1. Ag6SbF12 [R-3, no. 148]: r2SCAN+rVV10 crystal density 5.66 g/cm3, energy relative to the most stable decomposition products 53 meV/atom, cohesive energy per atom 3.31 eV per atom, density of states at the Fermi energy 0.34 per eV per atom
2. AgBiTe [C2/m, no. 12], compare: mixture: PBEsol against the same mixture relaxed again formation energy with respect to competing phases (PBEsol) 107 meV/atom
3. PbThV2O8 [I-4m2]: DFT (r2SCAN) crystal density 6.15 g/cm3, energy relative to the most stable decomposition products -26 meV/atom, cohesive energy per atom 6.20 eV per atom
4. Ba6Ge2O [P2_1/c, no. 14]: DFT (r2SCAN) net magnetization 0.0 μB/atom
5. Tb2Zn2Ga3 [Cmcm, no. 63]: DFT (r2SCAN) ΔHf -0.7 eV per atom
6. Sc6IrTe2 [P-62m, no. 189]: DFT (r2SCAN) elongation ratio of the Wulff shape 1.7, degree of flatness of the equilibrium particle shape 1, area fraction of the dominant facet family in the Wulff shape 66 %, weighted surface energy of the Wulff shape 0.86 J m⁻², formation energy E_f of 5 nm NPs -0.754 eV per atom, ECS sphericity 0.90
7. Sc2HfS4 [Cmmm, no. 65]: DFT (r2SCAN) volume per atom 20 Å³/atom
8. WGe2 (tungsten digermanide) [I4/mmm, no. 139]: DFT (r2SCAN) volume per atom 15 Å³/atom
9. Na2Pd3P3 [Immm, no. 71]: DFT (r2SCAN) shear modulus μ 27 GPa, elastic modulus 75 GPa
10. FeAl15Sb12As4 [R3m, no. 160]: r2SCAN+rVV10 largest site-resolved magnetic moment 3.05 μB, saturation magnetisation μ_0M_s 0.04 T
11. LiRhSn4 [I4/mcm, no. 140]: DFT (r2SCAN) shear modulus μ 48 GPa, elastic modulus 118 GPa
12. orthorhombic gallium ferrite: hybrid DFT (HSE06) volume per atom 10 Å³/atom
13. ZnInAsS [R3m, no. 160]: hybrid DFT (HSE06) computed band gap Eg 0.9 eV
14. WMo2NiB3 [Cmcm], (130) surface, no spin: DFT (r2SCAN) workfunction 4.9 eV
15. (001) Ag2CdSiTeS3 surface [Cm, no. 8]: r2SCAN+rVV10 (remark: may be polar) surface energy 1.0 J m⁻²
16. Zr4Co4Si7 [I4/mmm], (110) surface, slab: large: RPBE adsorption energy of atomic hydrogen at the GGA-RPBE level -0.857 eV
17. (111) La3Ru8B6 surface [Fmmm, no. 69]: DFT (r2SCAN) (remark: on (111), with the saddle 0.85 eV below the gas) r2SCAN activation energy for H2O dissociation from the gas phase 0.00 eV
18. MnTi7F24 [P-1]: r2SCAN+U shear modulus μ 24 GPa, elastic modulus 47 GPa
19. HgZn2Te3 [Cc]: hybrid DFT (HSE06) computed band gap Eg 1.3 eV
20. InGaS3 [Cmc21], neutral S vacancy: r2SCAN+rVV10 change in net spin moment caused by a single vacancy 0.00 μB
21. (211) TiMoIr6 surface [Fm-3m, no. 225]: DFT (r2SCAN) surface energy 3.2 J m⁻²
22. Ca5VO6 [C2/m, no. 12]: r2SCAN+U shear modulus μ 85 GPa, elastic modulus 208 GPa
23. GaAl53N54 [R3, no. 146]: DFT (r2SCAN) crystal density 3.33 g/cm3, energy relative to the most stable decomposition products 1 meV/atom, cohesive energy per atom 5.80 eV per atom
24. BiSc5Te4 [Immm, no. 71]: DFT (r2SCAN) (remark: 95% if the elements aren't told apart) area fraction of the dominant facet family in the Wulff shape 63 %